CdAt2 (R-3m) by HSE06+D3 → volume 40 Å³ per atom